Computed values

crystal, symmetry, case, functional, density of states within about 0.2 eV of the Fermi energy [states/eV per atom], ⟨v_F⟩ [10⁵ m/s]
NiSi, "Pmmn, #59", at 8 GPa, DFT (PBE), 0.272, 5.787